DFT results

| compound | theory | remark | ΔE_ads from the free atom (negative = exothermic) [eV] |
|---|---|---|---|
| single Ru adatom on the Cu_0.75Ag_0.25 top layer of Cu(111) | r²SCAN+rVV10 | this method missed its lab check on metal adatoms; the added element's arrangement is assumed | -3.688 |